Computed values

1. h-InYO3, lead replacing indium (PbIn), site fraction 1/6: vdW-DF2 M_tot per cell 0.938 μB, highest spin moment of any atom 0.174 μB